Calculated properties

Sc7Ru2Te2 (Imm2) | HSE06 | density 5.31 g cm⁻³ | energy above the lowest-energy combination of other phases 47 meV per atom